Simulation summary

Cu3MgFe2O8 [R-3m], (11-20) surface, ending in half a plane of Cu2O4 over CuMgFe2O4; r²SCAN; tensile surface stress averaged over directions: 1.1 N/m
H1 Mg1 N1 [P6/m, hexagonal], Si atom occupying a N lattice site (SiN); HSE06 (remark: further charges may be stable); transition level above valence band (+3/+1): 1.76 eV; transition level below conduction band (+3/+1): 1.75 eV; transition level above valence band (+1/0): 2.00 eV; transition level below conduction band (+1/0): 1.51 eV; transition level above valence band (0/-1): 2.80 eV; transition level below conduction band (0/-1): 0.71 eV
F6 Fe1 Li1 Mn1 [P321, trigonal]; r²SCAN+U; energy above hull: 12 meV/atom; density: 3.72 g/cm³
At5 Br3 K8 [R-3m, rhombohedral], vacancy on the K sublattice (VK), 18h position, fractional coordinates 0.16, 0.84, 0.59; HSE06; transition level above valence band (+1/-1): 1.24 eV; transition level below conduction band (+1/-1): 2.78 eV
monoclinic MnSb2S4, neutral vacancy on the S sublattice (VS), under S-rich conditions, 4i site with fractional coordinates 0.01, 0, 0.17; r²SCAN+rVV10; unrelaxed formation energy: 2.38 eV; change of net moment: 0.0 μB
Ni3(BO3)2 kotoite (011) surface, terminated by O over NiO, from the bulk band edges; HSE06; electron affinity: 2.04 eV
hafnon (HfSiO4), vacancy on the O sublattice next to a F atom occupying an O lattice site (VO–FO); r²SCAN; metastable transition level above valence band (+3/+2): 3.14 eV; metastable transition level above valence band (+2/+1): 1.53 eV; metastable transition level above valence band (+1/0): 4.77 eV; metastable transition level above valence band (0/-1): 4.74 eV
C1 Si1 [F-43m, cubic], V_Si-mediated B_Si diffusion, 3C, neutral charge state, unpaired electrons: 1; HSE06; migration barrier (in all three dimensions): 7.63 eV; top of the highest hop in which the guest moves: 6.65 eV